{"formula": "m-HfO₂", "case": "Ag interstitial migration, path: the lowest for long-range travel, charge +1", "xc": "r2SCAN", "remark": "a rival form or path lies close; it may have changed its form; not checked against measurements", "migration energy at +2% biaxial strain in the (001) plane [eV]": 2.299}